Formula	Case	Method	Remark	Saddle-point energy referenced to the lone neutral dangling bond, a free H2 molecule and a hole at the Si0.75Ge0.25 VBM [eV]	Energy of the final configuration relative to an isolated uncharged dangling bond, H2 in vacuum and a hole at the valence-band maximum of Si0.75Ge0.25 [eV]
SiO2 on Si0.75Ge0.25(001) strained to Si	Si dangling bond (backed by two Si and one Ge, a model of the Pb1 centre) near the interface, 1.0 Å into the Si0.75Ge0.25 from interface 1, total charge +1, reaction: Si-H + H in a bond of the channel → bare Si + H2	DFT-r2SCAN	one path at one site in one model; an end point may not be fully relaxed; the same calculation in HSE06 missed its lab check	1.06	0.53